WC predicts that orthorhombic La2Cu8AlIn (Immm) (remark: doubtful: it includes the strain energy of another functional's geometry) has a mixing energy relative to LaCu4In and LaCu4Al in the Cmmm structure of 4.756 meV atom⁻¹.